DFT results

Task: estimate the HSE06 result for Bi4HfO24PbSr10 in P-1, triclinic.
Answer: theoretical band gap 2.49 eV

Task: estimate the HSE06 result for ordered Ba0.5Sr0.5Te0.5Se0.5 in R3m, rhombohedral.
Answer: theoretical band gap 2.42 eV

Q: What does r²SCAN+U give for FeO6Si2V in C2/c, monoclinic?
A: The theoretical band gap is 2.22 eV.

Task: estimate the HSE06 result for Ba8S7 in Fm-3m.
Answer: theoretical band gap 0.00 eV

Task: estimate the HSE06 result for LaSbSr3Te3 in P4/mmm, tetragonal.
Answer: theoretical band gap 0.65 eV

Q: What does HSE06 give for MoO6TeZn in P21212, orthorhombic?
A: The theoretical band gap is 4.16 eV.

Q: What does r2SCAN give for O11Ta2Te2 in C2/c, monoclinic?
A: The theoretical band gap is 2.01 eV.

Task: estimate the r2SCAN result for ordered Cs1.75Li0.25PtBr2Cl4 in Cmm2, orthorhombic.
Answer: theoretical band gap 1.86 eV